- LaCu2Si2 (I4/mmm), (100) surface plane, 4.1 Å thick film: PBE (remark: doubtful: it includes the strain energy of another functional's geometry) surface energy σ 1.54 J/m2
- MgSiO3 (C2/m), (100) surface, 5.2 Å film: MACE-MPA-0 (machine-learned potential) surface energy σ 0.81 J/m2
- ordered In0.5Ga0.5Te, free-standing 2D crystal: r²SCAN valence band maximum below the vacuum level 5.56 eV
- beta-trisilicon tetranitride (P63/m), (0001) surface plane, 4.4 Å thick film: PBE valence band maximum below the vacuum level 5.82 eV